DFT results

gas-phase reaction GaMe2(vinyl) → GaHMe2 + C2H2; PBE0-D3(BJ) (remark: not checked against measurements); ΔH‡_298K for a single step: 215.1 kJ/mol; single-step entropy of the transition state relative to the reactants at 298 K and 1 bar: -15 J/(mol K)
α-aluminum oxide (R-3c, No. 167), N dopant on an O site complexed with a vacancy on the Al sublattice (NO–VAl), charge -3, spin 1/2, about C1 symmetry, nucleus: Al with 6 O at 1.91 to 1.92 Å, part of the defect, 3.71 Å from the atom with the most spin; HSE06; ²⁷Al CQ: 3.88 MHz; EFG asymmetry parameter η: 0.10; ∫(ρ↑ − ρ↓) dV over the atom's Voronoi cell: 0.000 electrons